{"formula": "Li₂AuZn", "sg": "F-43m", "xc": "DFT (PBEsol)", "square-wire resistivity ρ (w = 8 nm, T = 300 K) [uOhm cm]": 20.8}
{"formula": "CuSe", "sg": "P4/nmm", "xc": "DFT (PBEsol)", "square-wire resistivity ρ (w = 8 nm, T = 300 K) [uOhm cm]": 34.4}